First-principles data

* Fe₄Ni (R-3m, no. 166), (10-11) slab, 6.3 Å thick: DFT-r2SCAN surface energy 2.4 J/m2
* Ru₃CoNi₂ (Cm, no. 8), (010) slab, 5.2 Å thick: DFT-PBEsol surface energy 3.1 J/m2
* MgScS2 (R-3m), (10-10) surface, 10.4 Å film: PET-MAD-S 1.6 (machine-learned potential) surface energy 1.1 J/m2
* D011 nickel trialuminide, (001) slab, 4.8 Å thick: SevenNet-0 (machine-learned potential) surface energy 0.9 J/m2
* MgIrRhAl (F-43m), (110) surface, 10.7 Å film: DFT (LDA) (remark: doubtful: it includes the strain energy of another functional's geometry) surface energy 2.3 J/m2
* HfAs (Cmcm, no. 63), (001) slab, 10.9 Å thick: optB86b-vdW (remark: doubtful: it includes the strain energy of another functional's geometry) surface energy 2.1 J/m2
* La₂WN₄ (Fddd, no. 70), (010) slab, 8.0 Å thick: DFT-PBEsol surface energy 1.4 J/m2
* CaSnO3 (Cmcm), (110) surface, 12.0 Å film: mBEEF (remark: doubtful: it includes the strain energy of another functional's geometry) surface energy 1.6 J/m2
* lanthanum platinum borocarbide (LaPt₂B₂C) (I4/mmm, no. 139), (100) slab, 5.8 Å thick: PET-MAD-S 1.6 (machine-learned potential) surface energy 1.8 J/m2
* ZrNb₃Al₂C₂ (P3m1, no. 156), (11-20) slab, 4.7 Å thick: optB88-vdW (remark: doubtful: it includes the strain energy of another functional's geometry) surface energy 2.6 J/m2
* Au₃Cu₂Zn₃ (P-62m, no. 189), (10-10) slab, 12.1 Å thick: DFT-HSE06 (remark: doubtful: it includes the strain energy of another functional's geometry) surface energy 1.0 J/m2
* MoNiB2 (P21/m), (010) surface, 12.1 Å film: MACE-MPA-0 (machine-learned potential) surface energy 3.2 J/m2
* HfNiGe₂ (Pmn2₁, no. 31), (100) slab, 5.8 Å thick: DFT-r2SCAN surface energy 1.4 J/m2
* Ta₅W (P4/mmm, no. 123), (110) slab, 4.6 Å thick: DFT-HSE06 (remark: doubtful: it includes the strain energy of another functional's geometry) surface energy 2.8 J/m2
* NaCl-type neptunium monotelluride, (110) slab, 6.5 Å thick: DFT-PBEsol surface energy 1.1 J/m2
* InMnGaF₆ (P312, no. 149), (11-20) slab, 8.1 Å thick: HISS (remark: doubtful: it includes the strain energy of another functional's geometry) surface energy 0.3 J/m2
* Pd₂NiSb₆ (P-31m, no. 162), (10-10) slab, 22.9 Å thick: DFT-PBEsol surface energy 0.8 J/m2
* NiBi3 (Pnma), (010) surface, 6.1 Å film: DFT-r2SCAN surface energy 0.4 J/m2
* HfCoSi₃ (Cmmm, no. 65), (010) slab, 10.2 Å thick: DFT-r2SCAN surface energy 2.2 J/m2
* MnNiSn (P63/mmc), (11-20) surface, 6.5 Å film: DFT-r2SCAN surface energy 1.2 J/m2
* La₅SnTe₄ (I4/m, no. 87), (100) slab, 10.2 Å thick: MACE-MPA-0 (machine-learned potential) surface energy 0.7 J/m2
* Nb₄V₂Mo₃ (P-3m1, no. 164), (10-10) slab, 7.8 Å thick: HISS (remark: doubtful: it includes the strain energy of another functional's geometry) surface energy 3.0 J/m2
* ordered In₀.₂₅Ga₀.₇₅P₀.₂₅As₀.₇₅ (R3m, no. 160), (11-20) slab, 10.1 Å thick: SOGGA (remark: doubtful: it includes the strain energy of another functional's geometry) surface energy 0.6 J/m2
* V₅Ir (Cmmm, no. 65), (010) slab, 12.5 Å thick: PET-MAD-S 1.6 (machine-learned potential) surface energy 3.3 J/m2